Simulation summary

[learned potential, on a structure that it relaxed and DFT didn't] Ag2MoO4 (Fd-3m), (100) surface: adsorption energy E_ads of CO (structure optimized and energy computed with a machine-learning interatomic potential) = -0.22 eV